[r²SCAN with HSE06 band edges] zinc-blende ZnS (F-43m), Ru on Zn's site: zero-phonon line (ZPL) for electron capture at q = +1 = 1.91 eV, relaxation energy E_rel (electron capture, initial charge +1) = 0.36 eV, mean phonon energy ħω for electron capture at q = +1 = 29 meV, lower bound on the HR factor for electron capture at charge +1 = 12.5, classical energy barrier to non-radiative electron capture by the defect in charge state +1 = 1.67 eV, free-to-bound emission linewidth at 300 K (electron capture in charge state +1) = 0.34 eV
[DD-RSH-CAM] ferroelectric lithium tantalate (R3c, No. 161), Cd_Li (remark: not converged with the cell's size; this method missed its lab check on levels): ZPL position for hole capture by a center of charge 0 = 6.23 eV, Franck–Condon shift for hole capture at charge 0 = 0.82 eV, average phonon energy for hole capture in charge state 0 = 93 meV, lower bound on the electron–phonon coupling strength (Huang–Rhys S) for hole capture at defect charge 0 = 8.8, classical activation energy for non-radiative capture of a hole by the defect with charge 0 = 8.98 eV, vertical emission energy for radiative hole capture by the 0 state = 5.41 eV
[DFT-HSE06] ordered AlSb₀.₅As₀.₅ (P4̄m2, No. 115), Oᵢ, alloy with ordered site occupancies (remark: a lower state may be missing; this method missed its lab check on levels): ZPL position for hole capture by a center of charge -2 = 0.80 eV, Franck–Condon shift for hole capture at charge -2 = 0.31 eV, classical activation energy for non-radiative capture of a hole by the defect with charge -2 = 0.19 eV, vertical emission energy for radiative hole capture by the -2 state = 0.49 eV
[DFT-HSE06] zinc-blende boron phosphide, Pdᵢ (remark: a lower state may be missing; this method missed its lab check on levels): zero-phonon line (ZPL) for electron capture at q = +1 = 1.79 eV
[DD-RSH-CAM] ordered inverse spinel zinc orthostannate (P4₁22, No. 91), Tiᵢ (remark: a lower state may be missing; the guest may have taken a host atom's site; this method missed its lab check on levels): ZPL position for hole capture by a center of charge +3 = 3.06 eV, Franck–Condon shift for hole capture at charge +3 = 1.17 eV, average phonon energy for hole capture in charge state +3 = 72 meV, lower bound on the electron–phonon coupling strength (Huang–Rhys S) for hole capture at defect charge +3 = 16.2, classical activation energy for non-radiative capture of a hole by the defect with charge +3 = 0.77 eV, vertical emission energy for radiative hole capture by the +3 state = 1.90 eV
[DFT-HSE06] Al4Sb3As (P-43m), Pt on Al's site, an ordered alloy: ZPL position for hole capture by a center of charge -1 = 0.74 eV, Franck–Condon shift for hole capture at charge -1 = 0.15 eV, average phonon energy for hole capture in charge state -1 = 24 meV, lower bound on the electron–phonon coupling strength (Huang–Rhys S) for hole capture at defect charge -1 = 6.2, classical activation energy for non-radiative capture of a hole by the defect with charge -1 = 0.59 eV, vertical emission energy for radiative hole capture by the -1 state = 0.59 eV
[DD-RSH-CAM] ordered Mg₀.₇₅Cd₀.₂₅Te (P4̄3m, No. 215), As_Mg, alloy with ordered site occupancies: ZPL position for hole capture by a center of charge 0 = 1.92 eV, Franck–Condon shift for hole capture at charge 0 = 0.91 eV, average phonon energy for hole capture in charge state 0 = 16 meV, lower bound on the electron–phonon coupling strength (Huang–Rhys S) for hole capture at defect charge 0 = 55.4, classical activation energy for non-radiative capture of a hole by the defect with charge 0 = 0.28 eV, vertical emission energy for radiative hole capture by the 0 state = 1.01 eV
[r²SCAN with HSE06 band edges] MgAl2O4 spinel (Fd-3m), Zr on Mg's site: ZPL position for hole capture by a center of charge +1 = 5.35 eV, Franck–Condon shift for hole capture at charge +1 = 1.24 eV, average phonon energy for hole capture in charge state +1 = 90 meV, lower bound on the electron–phonon coupling strength (Huang–Rhys S) for hole capture at defect charge +1 = 13.8, classical activation energy for non-radiative capture of a hole by the defect with charge +1 = 3.40 eV, free-to-bound emission linewidth at 300 K (hole capture in charge state +1) = 0.81 eV
[DD-RSH-CAM] rhombohedral barium titanate, W_Ti: ZPL position for hole capture by a center of charge +1 = 3.75 eV, Franck–Condon shift for hole capture at charge +1 = 1.27 eV, average phonon energy for hole capture in charge state +1 = 81 meV, lower bound on the electron–phonon coupling strength (Huang–Rhys S) for hole capture at defect charge +1 = 15.5, classical activation energy for non-radiative capture of a hole by the defect with charge +1 = 1.22 eV, vertical emission energy for radiative hole capture by the +1 state = 2.49 eV
[r²SCAN with HSE06 band edges] rhombohedral lithium niobate (R3c, No. 161), Agᵢ (remark: a lower state may be missing; a charge may not be stable; the guest may have taken a host atom's site): zero-phonon line (ZPL) for electron capture at q = +2 = 3.10 eV, relaxation energy E_rel (electron capture, initial charge +2) = 1.07 eV, mean phonon energy ħω for electron capture at q = +2 = 54 meV, classical energy barrier to non-radiative electron capture by the defect in charge state +2 = 0.95 eV, free-to-bound emission linewidth at 300 K (electron capture in charge state +2) = 0.64 eV
[DD-RSH-CAM] cubic dysprosium oxide, Feᵢ (remark: a lower state may be missing; this method missed its lab check on levels): zero-phonon line (ZPL) for electron capture at q = +3 = 3.83 eV, relaxation energy E_rel (electron capture, initial charge +3) = 1.45 eV, E_em (radiative e⁻ capture, initial charge +3) = 2.38 eV, free-to-bound emission linewidth at 300 K (electron capture in charge state +3) = 0.80 eV
[r²SCAN with HSE06 band edges + a polaron self-interaction correction] GaAl7N8 (Cm), B on Al's site, an ordered alloy, on the 4b site with 4 N neighbours at a mean 1.89 Å: zero-phonon line (ZPL) for electron capture at q = +1 = 4.40 eV, relaxation energy E_rel (electron capture, initial charge +1) = 1.26 eV, mean phonon energy ħω for electron capture at q = +1 = 61 meV, lower bound on the HR factor for electron capture at charge +1 = 20.8, classical energy barrier to non-radiative electron capture by the defect in charge state +1 = 1.96 eV, free-to-bound emission linewidth at 300 K (electron capture in charge state +1) = 0.72 eV
[DD-RSH-CAM] zinc telluride, Sc_Zn (remark: this method missed its lab check on levels): ZPL position for hole capture by a center of charge 0 = 1.98 eV, Franck–Condon shift for hole capture at charge 0 = 0.18 eV, average phonon energy for hole capture in charge state 0 = 21 meV, lower bound on the electron–phonon coupling strength (Huang–Rhys S) for hole capture at defect charge 0 = 8.3, classical activation energy for non-radiative capture of a hole by the defect with charge 0 = 4.54 eV, vertical emission energy for radiative hole capture by the 0 state = 1.80 eV
[DFT-HSE06] ordered Mg₀.₂₅Zn₀.₇₅Se (P4̄3m, No. 215), Ti_Mg, alloy with ordered site occupancies (remark: this method missed its lab check on levels): ZPL position for hole capture by a center of charge 0 = 1.56 eV, Franck–Condon shift for hole capture at charge 0 = 0.31 eV, average phonon energy for hole capture in charge state 0 = 24 meV, lower bound on the electron–phonon coupling strength (Huang–Rhys S) for hole capture at defect charge 0 = 12.9, classical activation energy for non-radiative capture of a hole by the defect with charge 0 = 1.24 eV, vertical emission energy for radiative hole capture by the 0 state = 1.25 eV
[DFT-HSE06] zircon-type hafnium silicate, Feᵢ (remark: a lower state may be missing; this method missed its lab check on levels): ZPL position for hole capture by a center of charge +1 = 3.83 eV, Franck–Condon shift for hole capture at charge +1 = 1.07 eV, average phonon energy for hole capture in charge state +1 = 71 meV, lower bound on the electron–phonon coupling strength (Huang–Rhys S) for hole capture at defect charge +1 = 15.1, classical activation energy for non-radiative capture of a hole by the defect with charge +1 = 1.77 eV, vertical emission energy for radiative hole capture by the +1 state = 2.76 eV
[DFT-HSE06] ordered GeSe₀.₂₅S₀.₇₅ (P1̄, No. 2), N_S, chemically ordered alloy, 2i site, 3 Ge neighbors, mean bond length 2.44 Å (remark: may be too deep; a lower state may be missing; not checked against measurements): zero-phonon line (ZPL) for electron capture at q = 0 = 1.48 eV, relaxation energy E_rel (electron capture, initial charge 0) = 0.39 eV, mean phonon energy ħω for electron capture at q = 0 = 37 meV, lower bound on the HR factor for electron capture at charge 0 = 10.6, classical energy barrier to non-radiative electron capture by the defect in charge state 0 = 0.75 eV, E_em (radiative e⁻ capture, initial charge 0) = 1.09 eV